Compound & Space group & Method & Remark & Relative energy vs. Pmmm ordering [meV per atom] \\
\hline
MgAl3B8 & C2/m, No. 12 & optB88-vdW & doubtful: it includes the strain energy of another functional's geometry & 4.593 \\
CoNi2RhAl4 & Fmm2, No. 42 & GGA-PBE & doubtful: it includes the strain energy of another functional's geometry & 4.328 \\
ZrTaTi2Si4 & Fmmm & GGA-PBE & doubtful: it includes the strain energy of another functional's geometry & 9.708 \\
ordered Mg0.75Cd0.25F2 & Amm2, No. 38 & SevenNet-l3i5 (machine-learned potential) & - & -12.93 \\
CsCdI2Br & Fmmm, No. 69 & HSE06 & doubtful: it includes the strain energy of another functional's geometry & 18.99 \\
NaRb3H4 & Fmm2 & r²SCAN & - & -11.32 \\
Hf3Ti5N8 & P4mm & r²SCAN & doubtful: it includes the strain energy of another functional's geometry & -3.979 \\
CsGeI2Br & Fmmm & SCAN & doubtful: it includes the strain energy of another functional's geometry & 11.15 \\